GGA-PBE gives Co$_4$GeSi$_3$ (space group P2$_1$) (P = 2.5 GPa) a mean atomic volume of 11 A^3/atom.